Simulation summary

- magnesium zinc oxide (MgZn6O7) (R3m): DD-PBE0 calculated widest DOS gap near the Fermi level EF 3.202 eV, calculated gap between the highest occupied and lowest unoccupied levels 3.202 eV
- Hf2ZrSe2Te4 (P3m1), neutral Se-on-Zr antisite, 36-atom cell: HSE06+D3(BJ) D(E) averaged from about 0.4 eV below to about 0.4 eV above EF 0.126 states/eV per atom
- Zr2RhAu6 intermetallic (C2/m): PET-OMat-S (machine-learned potential) G_VRH 42.47 GPa, Young's modulus E in the Hill approximation 115.9 GPa, ν_VRH 0.365, speed of sound (longitudinal, polycrystalline) 3.662 km s⁻¹, vt (polycrystal) 1.688 km s⁻¹, ΘD (elastic) 215.4 K
- HfZr3 (Pmm2), neutral C interstitial, 32-atom cell: mBEEF D(E) averaged from about 0.4 eV below to about 0.4 eV above EF 0.910 states/eV per atom
- AgCuF3 (Pnma), (100) surface, 5.5 Å film: HSE06 (remark: doubtful) net magnetization 0.2 μB per atom
- Lu2Au2In intermetallic (P4/mbm), Zn_Au center, 1 in 12: HSE06 D(E) averaged from about 0.4 eV below to about 0.4 eV above EF 0.461 states/eV per atom
- LaNi3Zn2 intermetallic (Cmcm): r2SCAN calculated bandgap energy 0.0 eV
- Ca3Mg2Ag intermetallic (P4/mmm), Zn_Mg center, 1 in 8: vdW-DF-cx D(E) averaged from about 0.4 eV below to about 0.4 eV above EF 0.752 states/eV per atom
- lanthanum cobalt rhodium oxide (La2CoRhO6) (R-3): r2SCAN+rVV10 net magnetization 0.4 μB per atom
- Ru4Pt intermetallic (P63/mmc): LDA D(E) averaged from about 0.2 eV below to about 0.2 eV above EF 0.963 states/eV per atom
- palladium sulfide (Pd5S2) (P-1), Cu_Pd center (10-fold site), 1 in 20: rev-vdW-DF2 (remark: doubtful: it includes the strain energy of another functional's geometry) substitution energy 0.1 eV
- CrFe5Al4 intermetallic (P4/mmm), V_Fe^× center (site 1 of 3), 40-atom cell: PBEsol D(E) averaged from about 0.4 eV below to about 0.4 eV above EF 1.063 states/eV per atom, spin polarization ratio near the Fermi energy -37.16 %, net spin magnetisation per cell 5.112 μ_B, maximum site-projected spin moment 0.802 μ_B
- barium gallium germanide (BaGa2Ge2) (P-3m1), (10-11) face, 6.7 Å film: EV93 (remark: doubtful) electron work function 2.8 eV
- HfTaS2Se2 (P2/m), sheet, 2 layers: r2SCAN+rVV10 (remark: doubtful) electron work function 5.1 eV
- diyttrium carbide electride, O_i^× center, 36-atom cell, C-rich: LDA (remark: doubtful: it includes the strain energy of another functional's geometry) formation energy E_f -6.7 eV
- Al8N2P4SbAs (Fmm2): PBEsol formation energy from the elements -0.5 eV atom⁻¹
- Pt4Pd5In4 intermetallic (P-1), Pd_Pt^× center (site 1 of 2), 26-atom cell: r2SCAN average outward relaxation of the first-neighbor shell around the defect 0.001 angstrom, displacement d_max of the most displaced host atom 0.022 angstrom
- PdAuSnBi intermetallic (P3m1), (11-20) face, 8.6 Å film: SCAN+rVV10 (remark: doubtful: it includes the strain energy of another functional's geometry) surface energy σ 0.9 J/m^2
- cesium tin mercury bromide (Cs2SnHgBr6) (Fm-3m), V_Sn^× center, 40-atom cell: r2SCAN average outward relaxation of the first-neighbor shell around the defect 0.244 angstrom, displacement d_max of the most displaced host atom 0.244 angstrom
- titanium ruthenium oxide (TiRuO3) (P21/m), Pt_Ti center, 1 in 8: LDA+U net spin magnetisation per cell 1.995 μ_B, maximum site-projected spin moment 0.825 μ_B
- chalcopyrite copper aluminum diselenide (I-42d), Pd_Al center, 1 in 10: PBEsol substitution energy 2.4 eV
- gallium aluminum germanide (GaAlGe) (F-43m), (110) face, 8.8 Å film: HSE06 calculated bandgap energy 0.0 eV
- Sr3Pt4Zn4 (Immm), neutral Zn vacancy (3-fold site), 33-atom cell: GAM D(E) averaged from about 0.4 eV below to about 0.4 eV above EF 0.354 states/eV per atom
- magnesium lanthanum germanide (Mg6La2Ge3) (P-62m), (10-10) face, 21.3 Å film: PBEsol D(E) averaged from about 0.2 eV below to about 0.2 eV above EF 0.327 states/eV per atom